Formula  Space group  System  Method  Remark  Result
gaseous WO2I  -  name: iododioxotungsten  CCSD(T)//ωB97X-D3(BJ)  not checked against measurements; probably a little low, as the bonds to iodine come out too short  vertical first electron affinity 2.36 eV; vertical detachment energy of the anion 2.63 eV
anatase TiO2 with 1 Zr for Ti in 8 formula units  -  (101) film at -2% biaxial strain, space group Cm, the ideal anatase cell's axes, single domain at 0 K and fixed strain  GGA-PBEsol  the same calculation in r2SCAN+rVV10 missed its lab check; the cell is polar, so this may be a frozen ferroelectric's response  Tr(ε_static)/3 47.7; out-of-plane ε(0) 73.1; static ε_r (E ∥ a) 69.7; static dielectric constant along b 46.2; static dielectric constant along c 27.1
reaction ScOBr⁺(g) → ScBr⁺(g) + O(g)  -  -  ωB97M-V//ωB97X-D3(BJ)  not checked against measurements; unsure, as CCSD(T) disagrees  dissociation energy at 0 K 3.92 eV
4H-SiC  -  Gd substitutional on Si (GdSi), on the 2a site with 4 C neighbours at a mean 1.88 Å  HSE  not checked against measurements  ZPL of the conduction-band-to-defect transition (initial charge state 0) 2.34 eV; E_rel (e⁻ capture at q = 0) 0.51 eV; avg. phonon energy (e⁻ capture at q = 0) 77 meV; lower-bound Huang-Rhys factor for capture of an electron by the defect with charge 0 6.6; classical ΔE_b for nonradiative electron capture at charge 0 1.64 eV; E_em (radiative e⁻ capture, initial charge 0) 1.83 eV
reaction Si(OH)3-OSi(OH)3 + CH3COOH (aq, Si-O cleavage, SiO2 cluster model)  -  3 further explicit waters, etchant at 1 mol/L, associative path  LC-ωPBE-D3(BJ)/SMD//B3LYP-D4  this method missed its lab check  ΔG(separated reactants → product complex) at 25 °C 45.6 kJ/mol
amorphous SiO2 surface with an OH density of 4.1 nm⁻²  -  bis(ethylbenzene)molybdenum adsorbed on a full inhibitor layer of bis(dimethylamino)dimethylsilane (bound by SiMe2(NMe2)2 + H* → SiC4H12N* + C2H7N; 2.1 per nm²), less one molecule per cell,, 1.45 nm² cell  transition-state theory on optB88-vdW//r2SCAN+rVV10  not checked against measurements; one patch of a glass that a learned potential made; the reference layer relaxed to a lower form; the slab has a lower form; with estimated vibrations  Arrhenius E_a for molecular desorption at 250 °C 1.15 eV; log10[k_des,mol (s⁻¹)] at 150 °C 4.7; log10[k_des,mol (s⁻¹)] at 250 °C 7.3; log10[k_des,mol (s⁻¹)] at 350 °C 9.1
dissociation of adsorbed CH3CCH into adsorbed CH3CC and H on Ru(10-11)  -  -  harmonic transition-state theory on rev-vdW-DF2  this method missed its lab check on barriers  log10 k_f(200 °C) in s⁻¹ 9.5; log10 k_f(300 °C) in s⁻¹ 10.2; log10 k_f(400 °C) in s⁻¹ 10.6; log10 of the site-normalized backward rate constant in s⁻¹ at unit coverages, 300 °C 5.7; log10 of the reactive uptake coefficient per gas-surface collision at T = 300 °C 0.0
an O vacancy in amorphous InGaZnO4 of low density (5.53 g/cm³)  -  168-atom sample no. 6  r2SCAN + transition-state theory  a learned potential made the glass; not checked against measurements  activation energy of diffusion for the defect in the +2 charge state, 100–400 °C 1.18 eV; log10 of the diffusion pre-exponential factor D_0 in cm²/s, charge state +2, 100 to 400 °C -1.6
perovskite SrHfO3 with 1 Y for Hf and 1 interstitial H in 8 formula units  -  lowest arrangement found, stress-free, space group P1, pseudocubic axes a ≤ b ≤ c  GGA-PBEsol  not checked against measurements; includes local shifts around the defects  average a-axis polar displacement of hafnium atoms 0.015 angstrom; mean Hf polar displacement along the b axis 0.007 angstrom; average polar shift of Hf in the c direction 0.004 angstrom
amorphous Si3N4 with 4.3 NH2 and 4.3 NH per nm²  -  reaction [C5H7O2]* + Hf(NMe2)4 → NMe2* + [C5H7O2]Hf(NMe2)3 (Hf(NMe2)4 = tetrakis(dimethylamido)hafnium) at a full inhibitor layer of acetylacetone (enol) (bound by Hacac + NH2* → C5H7O2* + NH3; 3.4 per nm²), less one molecule per cell,, 1.16 nm² cell, gas at 10 Pa  transition-state theory on HSE06-D3(BJ)//r2SCAN+rVV10  not checked against measurements; from a constrained structure, not a true saddle; its edge-sharing tetrahedra may be unusually reactive; one patch of a glass that a learned potential made; the slab has a lower form; with estimated vibrations  log10 of the rate constant from the adsorbed state in s⁻¹ at 250 °C -27.2
the gas-phase reaction [In(NMe2)]2 → 2 In(NMe2)  -  -  ωB97M(2)//PBE0-D3(BJ)  not checked against measurements  dissociation enthalpy at 298 K 117.0 kJ/mol
Sn-substituted rutile TiO2 (1 Sn_Ti per 8-f.u. cell)  -  (110) film at +2% biaxial strain, space group Cm  DFT-LDA  not checked against measurements  ΔE_strain relative to the unstrained structure 33.1 meV per formula unit; avg. in-plane stress (tensile +, compressive −) 7.7 GPa
hydroxylated (0001) surface of hexagonal La2O3 with 10.0 OH groups per nm²  -  reaction O-H* + O-HfCl3* → (O)2HfCl2* + HCl (later ligand exchange; following O-H* + HfCl4 → O-HfCl3* + HCl; the grafted Hf is bonded to one O and two OH of the surface), 1.20 nm² cell  HSE06-D3(BJ)//r2SCAN+rVV10  r2SCAN+rVV10 missed its lab check on barriers; a lower path may exist; the saddle may be that of another motion  activation energy barrier (E_a) 1.81 eV; reverse activation energy from the adsorbed products 0.12 eV; overall energy barrier including desorption (largest rise from any state to a later one) 2.15 eV
H elimination from adsorbed cyclo[CH(CH2CH3)CH2CH2CH2CH2] to adsorbed cyclo[C(CH2CH3)CH2CH2CH2CH2] plus adsorbed H on the Si-terminated CoSi2(111) surface  -  -  RPBE//rev-vdW-DF2  -  E_TS relative to the gas-phase reactant 1.84 eV
gas-phase dissociation GeCl4(NHMe2) → GeCl3(NHMe2) + Cl  -  -  r2SCAN-D4//ωB97X-D3(BJ)  not checked against measurements  bond dissociation energy at 0 K 3.17 eV
β-Ga2O3  C2/m  Cl on O's site next to N on O's site, in its lowest form at each charge  HSE  not checked against measurements  minimum principal component of the elastic dipole tensor for q = 0 (positive = expansive) 12.8 eV; intermediate eigenvalue of the elastic dipole tensor in charge state 0 (positive for lattice expansion) 13.1 eV; highest principal component of the elastic dipole tensor, P_max (charge state 0, positive for expansion of the host) 16.7 eV
CH2CH2OH adsorbed on Mo(110) precovered with 2.7 CH2CHCH2 per nm²  -  1.12 nm² cell  RPBE//rev-vdW-DF2  the same calculation in rev-vdW-DF2 missed its lab check on clean surfaces  energy of formation from CH4(g), H2O(g) and H2(g) 2.79 eV; adsorption energy penalty vs. the clean surface (positive = weaker binding) 0.60 eV
non-crystalline In–Ga–Zn oxide with [In]:[Ga]:[Zn] = 3:1:2  -  Zn atom (bonded to 4 O; 3.92 Å from the defect) at an O vacancy holding one H (charge +1; as H on metal; the missing O was bonded to 3 In and 1 Zn; nearest metals Zn at 1.7 Å, In at 2.2 Å, In at 2.5 Å, In at 2.6 Å and In at 3.4 Å)  LAK on r2SCAN geometries  such values missed their lab check; a learned potential made the glass; includes a lasting rearrangement of the glass  zinc-67 quadrupolar coupling C_Q -14.5 MHz
gaseous AsMe  -  name: methylarsenic  r2SCAN-D4//ωB97X-D3(BJ)  -  adiabatic IE 8.70 eV
an O vacancy near the interface of HfO2/SiO2 on Si(001)  -  1.1 Å into the amorphous HfO2 from interface 2, the first interface of SiO2 with HfO2, total charge 0, reaction: the O vacancy + H2 → 2 H on its cations  r²SCAN  one path at one site in one model; the H2 is bound to the site; a doubtful saddle; no saddle lies above both ends; not checked against measurements  reverse reaction barrier 2.48 eV
electron-induced dipolar dissociation of gaseous InCl(OH) into Cl⁻ and In(OH)⁺  -  -  CCSD(T)//ωB97X-D3(BJ)  not checked against measurements  thermochemical threshold at 0 K 7.55 eV
Ca2Os3B5  C2  r2SCAN structure, axes b < c < a  GGA-PBEsol  -  resistivity-mean free path product ρλ in the constant-λ approximation (from the orientationally averaged conductivity) 25.6 ×10⁻¹⁶ Ω m²
2H-WS2:Br (P63/mmc, [Br] = 7.7×10²⁰ cm⁻³, 2.08% of S sites)  -  bulk layered crystal, periodic array of neutral dopants, at the undoped r2SCAN+rVV10 lattice, no spin-orbit coupling  TASK on r2SCAN+rVV10 geometries  not checked against measurements; its carriers are neither clearly free nor bound  ΔE_VBM (doped minus undoped, host cores aligned) -0.029 eV; Bloch spectral weight of the VB edge 99 %; projection of the VBM state onto Br 0.2 %; valence-band-edge spin splitting ΔE_v (minority − majority) 0.021 eV
a single Co adatom on chlorinated monoclinic HfO2(-111), with 2.3 terminal Cl and 6.9 bridging Cl per nm²  -  including any reaction with the surface  HSE06+D3(BJ)//r2SCAN+rVV10  the same calculation in r2SCAN+rVV10 missed its lab check; it reacts with the surface, and a lower structure may well be missing; the program warned about an electronic state  E_b = E_slab + E_atom − E_slab+atom 1.82 eV